Simulation summary

HSE06 hybrid DFT predicts that the Pd interstitial (Pd_i) in ordered inverse spinel Zn2SnO4 (P4122) (remark: a further charge may be stable; a lower state may be missing; this method missed its lab check) has a highest stable charge state of 4 e and a lowest thermodynamically stable charge state of 0.00 e.
r²SCAN+rVV10 with HSE06 band edges gives interstitial P in rhombohedral Bi2Se3 (R-3m) (remark: a lower state may be missing; a charge may not be stable; a further charge may be stable; this method missed its lab check) a highest stable charge state of 5 e.